{"formula": "monoclinic SnSi3O8", "sg": "P2/m", "xc": "DFT-r2SCAN", "theoretical band gap E_g [eV]": 3.44}
{"formula": "monoclinic In2GaAlO6", "sg": "Cm", "xc": "HSE06@PBE", "theoretical band gap E_g [eV]": 2.98}